{"compound": "amorphous form of Ga₂O₃", "system": "Ga atom (neighbours O at 1.90, 1.92, 1.95 and 1.98 Å; H at 1.57 Å; nearest metal Ga at 2.83 Å; 1.57 Å from the defect) at interstitial H (charge -1; as H on metal; nearest metals Ga at 1.6 Å, Ga at 2.3 Å, Ga at 2.6 Å, Ga at 2.7 Å and Ga at 3.1 Å)", "method": "LAK ΔSCF on r2SCAN geometries", "remark": "not checked against measurements; a learned potential made the glass; usually not the lowest form at this charge; includes a lasting rearrangement of the glass; without the cell's charged background, about 0.2 eV higher per unit of positive charge", "Ga 2p XPS binding energy shift vs. the mean over Ga atoms in the defect-free film [eV]": -0.46}
{"compound": "substitutional Cu on the Zr site in amorphous Zr₄₁Si₁₁N₄₈", "system": "averaged over sites", "method": "RPBE on r2SCAN geometries", "remark": "not checked against measurements; a learned potential made the glass; other atoms move most in some hops; some hops don't start from their lowest state; some hops differ from the host atom's; only 2 sites gave a value; sites were chosen for an easy hop of the host's atom", "vacancy-assisted diffusion activation energy measured from the Zr self-diffusion value (difference of migration barriers, less the binding to the vacancy) [eV]": -1.37}
{"compound": "GaAs", "space_group": "F-43m", "system": "Cd on Ga's site at the coherent twin boundary on (111), a rotation twin, charge -1", "method": "r2SCAN (VASP)", "cadmium Bader net charge at the nearest site to the fault plane [e]": 0.5, "minimum Cd–As separation for the site nearest the fault plane [Å]": 2.581, "Cd off-site displacement (site nearest the fault plane) [Å]": 0.01, "Bader charge of Cd far from the fault [e]": 0.5, "distance from Cd to its nearest As neighbor in the bulk-like region far from the fault [Å]": 2.578, "off-center displacement of Cd far from the fault [Å]": 0.00}
{"compound": "gas-phase ion-pair formation e⁻ + Mo(allyl)2 → Mo(allyl)⁺ + allyl⁻ + e⁻", "method": "B2GP-PLYP-D3(BJ)//ωB97X-D3(BJ)", "remark": "not checked against measurements; a ground state's spin is unsure", "0 K thermochemical threshold energy [eV]": 8.95}
{"compound": "the gas-phase dissociative ionization e⁻ + CoF4 → CoF3 + F⁺ + 2 e⁻", "method": "PBE0-D3(BJ)//ωB97X-D3(BJ)", "remark": "not checked against measurements", "0 K thermochemical threshold energy [eV]": 19.14}
{"compound": "gaseous Ti(OMe)2⁺", "system": "doublet, cation of: dimethoxotitanium", "method": "ωB97X-D3(BJ)", "titanium–oxygen distance (centre to ligand) [Å]": 1.744, "θ(O–Ti–O) [°]": 136}
{"compound": "amorphous indium gallium zinc oxide with an atomic ratio of In:Ga:Zn = 3:2:1", "system": "In atom (with a share of the trapped electrons; neighbours O at 2.13, 2.16, 2.22 and 2.26 Å; nearest metal In at 2.80 Å; 2.09 Å from the defect) at an O vacancy holding one H (charge -1; as H on metal; the missing O was bonded to 2 In and 2 Ga; nearest metals Ga at 2.0 Å, In at 2.1 Å, In at 2.2 Å, Ga at 2.2 Å and In at 3.5 Å)", "method": "HSE06 on r2SCAN geometries", "remark": "such values missed their lab check, which had only other elements; a learned potential made the glass; metals trap two of the electrons, and in HSE06 such forms are almost never as stable as charge +1", "indium-115 quadrupolar coupling C_Q [MHz]": -311, "η (EFG)": 0.60}
{"compound": "clean ZnO(101̄0) (wurtzite)", "system": "reaction MoO2Cl2 → MoO2Cl* + Cl* (dissociative adsorption), 1.34 nm² supercell", "method": "HSE06-D3(BJ)//r2SCAN+rVV10", "remark": "not checked against measurements", "E_ads of the unreacted molecule (negative = bound) [eV]": -2.63, "reaction energy ΔE, separated reactants → product [eV]": -3.09}
{"compound": "polar orthorhombic (Pca21) HfO2 with Lu on 6.25% of the cation sites and Ta on 6.25% of the cation sites", "system": "stress-free, one quasi-random Hf28Lu2Ta2O64 cell", "method": "r2SCAN+rVV10", "calculated density [g/cm³]": 10.534, "effective IR-active phonon frequency [1/cm]": 308}
{"compound": "RuCpEt(CO)2 adsorbed on amorphous Si3N4 with 4.3 NH2 and 4.3 NH per nm²", "system": "molecular adsorption, coverage 0.86 nm⁻²", "method": "r2SCAN+rVV10", "remark": "one small patch, and a learned potential made the glass; the surface is metastable, as it has a lower form; at best metastable, as a reacted form is lower in r2SCAN+rVV10", "closest-contact distance between adsorbate Ru and surface H atoms not bonded to each other [Å]": 3.13, "largest adsorption-induced change in Ru-C bond length [Å]": -0.011}
{"compound": "O vacancy (V_O) in an MIM stack of amorphous HfO₂ with Pt(111) electrodes", "system": "in amorphous HfO₂, 3.5 Å from the outermost electrode layer at interface 1, site with 3 Hf nearest neighbours, areal density 9.9×10¹³ cm⁻²", "method": "LAK", "remark": "one site in one model; includes another atom's leaving its site; run without spin", "number of electrons transferred from the defect to the electrode (Bader)": 0.85}
{"compound": "asymmetric 65° grain boundary (5 -2 11)/(-6 -1 9) in D022 Al3Ti", "method": "PBEsol + Landauer transport", "remark": "the same calculation in r2SCAN missed its lab check on pure metals' clean boundaries; without spin, though a magnetic state lies lower", "RA [fΩ m²]": 1.95, "⟨R⟩ for electrons impinging from the (5 2̄ 11) grain [%]": 50.1, "⟨R⟩ for electrons impinging from the (6̄ 1̄ 9) grain [%]": 51.3, "area-normalized Landauer conductance [×10¹⁵ S/m²]": 0.2600}
{"compound": "extra H atom at an interstitial site near the amorphous ZrO₂/amorphous Al₂O₃ interface", "system": "2.8 Å inside a-ZrO₂ from interface 1, coordinated by 1 O (q = +1) or 2 Zr (q = -1)", "method": "HISS", "remark": "one site in one model; a metastable level in HSE06; the glass itself may hold the carrier; the H stays a proton, with its electrons on the stack's own atoms; its depth differs with its charge; the same calculation in HSE06 missed its lab check", "(+1/0) charge transition level above the a-ZrO₂ VBM [eV]": 5.36}
{"compound": "bilayer of WSSe (Se-W-S from the bottom) on MoSSe (S-Mo-Se from the bottom) in AbA AcA stacking", "system": "registry given bottom first, anions in caps, strained to a shared lattice constant a", "method": "optB86b-vdW", "remark": "not checked against measurements", "out-of-plane potential difference (top minus bottom, in vacuum) [mV]": 40.7}
{"compound": "gaseous SiCl(SH)", "system": "name: chloro(sulfanyl)silicon", "method": "ωB97M-V without VV10//ωB97X-D3(BJ)", "electric dipole moment [D]": 1.71}
{"compound": "an isolated pair of neutral Ni and Ag atoms", "system": "lowest electronic state found, relative to the separate atoms", "method": "scalar-relativistic LDA", "remark": "not checked against measurements", "E_int at R = 1.3 Å [eV]": 31.95, "E_int at R = 1.4 Å [eV]": 19.09, "E_int at R = 1.5 Å [eV]": 10.88, "E_int at R = 1.6 Å [eV]": 5.645, "E_int at R = 1.8 Å [eV]": 0.256, "E_int at R = 2 Å [eV]": -1.783}